Calculated properties

r²SCAN gives VNb₂S₄(100) surface [P2₁/m, No. 11] an E_surf of 0.76 J m⁻².
r²SCAN predicts that AlPdLi₂ [F-43m, No. 216] has a magnetic moment of 0.00 Bohr magnetons per atom.
r²SCAN predicts that Ir₃Au₂Te₉ [Cmcm, No. 63] has a K_0 of 80 GPa.
r²SCAN gives Pt₃Hf₁₀B₁₇ [Amm2, No. 38] a crystallographic density D_x of 12.88 g/cm³, an energy relative to competing phases of 31 meV/atom, a cohesive energy (E_coh) of 7.25 eV atom⁻¹ and a DOS at the Fermi level of 0.18 per eV per atom.